a-In-Ga-O (cation ratio In:Ga = 1:5), Ga atom (bonded to 4 O; 1.75 Å from the defect) at an O vacancy (charge +2; the missing O was bonded to 1 In and 2 Ga; nearest metals Ga at 1.7 Å, Ga at 2.3 Å, In at 2.5 Å, Ga at 3.0 Å and Ga at 3.2 Å) by HSE06 on r²SCAN geometries (remark: such values missed their lab check; a learned potential made the glass) → quadrupole interaction constant C_Q of the ⁷¹Ga nucleus 11.5 MHz
a-Ga-Zn-O (cation ratio Ga:Zn = 5:1), Ga atom (with a share of the trapped electrons; neighbours O at 1.90, 1.93 and 2.04 Å; nearest metal Ga at 2.51 Å; 2.11 Å from the defect) at an O vacancy holding one H (charge -1; as H on metal; the missing O was bonded to 3 Ga; nearest metals Ga at 1.6 Å, Ga at 2.1 Å, Ga at 2.2 Å, Zn at 3.2 Å and Ga at 3.6 Å) by HSE06 on r²SCAN geometries (remark: such values missed their lab check; a learned potential made the glass; metals trap two of the electrons) → quadrupole interaction constant C_Q of the ⁷¹Ga nucleus 34.6 MHz, quadrupolar asymmetry parameter η$_Q$ 0.25
a-Ga-Zn-O (cation ratio Ga:Zn = 2:1), Ga atom (bonded to 4 O at 1.84 to 1.86 Å), pristine, quenched model 5 by LAK on r²SCAN geometries (remark: such values missed their lab check; a learned potential made the glass; the sign means little, as η is near 1) → quadrupole interaction constant C_Q of the ⁷¹Ga nucleus 13.0 MHz
a-Ga-Zn-O (cation ratio Ga:Zn = 1:1), Ga atom (bonded to 4 O; 3.45 Å from the defect) at an O vacancy (charge +2; the missing O was bonded to 1 Ga and 2 Zn; nearest metals Zn at 2.5 Å, Zn at 2.5 Å, Ga at 2.8 Å, Ga at 3.1 Å and Ga at 3.4 Å) by LAK on r²SCAN geometries (remark: such values missed their lab check; a learned potential made the glass; includes a lasting rearrangement of the glass) → quadrupole interaction constant C_Q of the ⁷¹Ga nucleus 17.1 MHz
amorphous 5:1:3 indium-gallium-zinc oxide, Ga atom (bonded to 4 O; 3.52 Å from the defect) at an O vacancy holding one H (charge -1; as H on metal; the missing O was bonded to 2 In and 2 Zn; nearest metals Zn at 1.7 Å, Zn at 2.0 Å, In at 2.3 Å, In at 2.4 Å and Ga at 3.5 Å) by HSE06 on r²SCAN geometries (remark: such values missed their lab check; a learned potential made the glass; it may ionize in a larger cell; metals trap two of the electrons, and in HSE06 such forms are almost never as stable as charge +1) → quadrupole interaction constant C_Q of the ⁷¹Ga nucleus 23.2 MHz
amorphous In-Ga-Zn oxide (In:Ga:Zn = 1:2:1), Ga atom (bonded to 4 O at 1.81 to 1.90 Å), defect-free, quenched sample 8 by LAK on r²SCAN geometries (remark: such values missed their lab check; a learned potential made the glass) → quadrupole interaction constant C_Q of the ⁷¹Ga nucleus -20.6 MHz
amorphous In-Ga oxide (In:Ga = 1:2), Ga atom (bonded to 4 O; 3.76 Å from the defect) at interstitial H (charge +1; as a hydroxyl; nearest metals Ga at 2.4 Å, In at 2.8 Å, Ga at 2.8 Å, In at 3.0 Å and Ga at 3.1 Å) by LAK on r²SCAN geometries (remark: such values missed their lab check; a learned potential made the glass) → quadrupole interaction constant C_Q of the ⁷¹Ga nucleus 13.1 MHz
amorphous 2:1:2 indium-gallium-zinc oxide, Ga atom (bonded to 4 O at 1.82 to 1.88 Å) (the lower in coupling of 2 such), pristine, quenched model 5 by LAK on r²SCAN geometries (remark: such values missed their lab check; a learned potential made the glass) → quadrupole interaction constant C_Q of the ⁷¹Ga nucleus 15.8 MHz
a-In-Ga-O (cation ratio In:Ga = 3:1), Ga atom (bonded to 5 O; 3.78 Å from the defect) at interstitial H (charge +1; as a hydroxyl; nearest metals Ga at 2.4 Å, In at 2.6 Å, In at 2.7 Å, In at 3.4 Å and In at 3.6 Å) by HSE06 on r²SCAN geometries (remark: such values missed their lab check; a learned potential made the glass) → quadrupole interaction constant C_Q of the ⁷¹Ga nucleus -23.9 MHz
amorphous 1:4:1 indium-gallium-zinc oxide, Ga atom (bonded to 4 O at 1.82 to 1.88 Å) (the higher in coupling of 2 such), pristine, quenched model 5 by LAK on r²SCAN geometries (remark: such values missed their lab check; a learned potential made the glass) → quadrupole interaction constant C_Q of the ⁷¹Ga nucleus 10.8 MHz
amorphous 1:3:6 indium-gallium-zinc oxide, Ga atom (bonded to 4 O at 1.81 to 1.94 Å), pristine, quenched model 6 by r²SCAN with semicore states (remark: such values missed their lab check; a learned potential made the glass) → quadrupole interaction constant C_Q of the ⁷¹Ga nucleus 20.2 MHz
amorphous 2:3:1 indium-gallium-zinc oxide, Ga atom (bonded to 5 O at 1.90 to 2.00 Å), pristine, quenched model 4 by LAK on r²SCAN geometries (remark: such values missed their lab check; a learned potential made the glass) → quadrupole interaction constant C_Q of the ⁷¹Ga nucleus -15.9 MHz
amorphous In-Ga oxide (In:Ga = 1:1), Ga atom (bonded to 4 O; to 5 O without the defect; 2.22 Å from the defect) at an O vacancy with one H 3.4 Å away (charge -1; as H on metal; the missing O was bonded to 3 In and 1 Ga; the metals nearest to the vacant site are In at 1.5 Å, In at 2.0 Å, Ga at 2.2 Å, In at 3.3 Å and Ga at 3.6 Å) by LAK on r²SCAN geometries (remark: such values missed their lab check; a learned potential made the glass; metals trap two of the electrons, and in HSE06 such forms are almost never as stable as charge +1) → quadrupole interaction constant C_Q of the ⁷¹Ga nucleus 18.9 MHz
amorphous-phase Ga$_2$O$_3$, Ga atom (bonded to 4 O; 3.41 Å from the defect) at an O vacancy holding two H (charge 0; as two H on metals; the missing O was bonded to 3 Ga; nearest metals Ga at 1.9 Å, Ga at 2.2 Å, Ga at 2.6 Å, Ga at 2.7 Å and Ga at 2.9 Å) by HSE06 on r²SCAN geometries (remark: such values missed their lab check; a learned potential made the glass) → quadrupole interaction constant C_Q of the ⁷¹Ga nucleus 21.7 MHz